Calculated properties

Calculations on the reaction SiHCl3(g) → SiCl3* + H* (dissociative adsorption) at facing atoms of two dimer rows (bare Si and bare Si) on clean Si(001)-(2×1) surface (simulation box cross-sectional area: 2.36 nm2) with r²SCAN+rVV10 (remark: a bare dimer is flat rather than buckled in some state) yield a transition-state shift in the cell's outward dipole with respect to the surface before the reaction step of -0.32 e Å, a net charge on the reacting H atom from Hirshfeld population analysis of the transition state of -0.09 e and a product-state change in the outward cell dipole, referenced to the surface before the step of -0.04 e Å.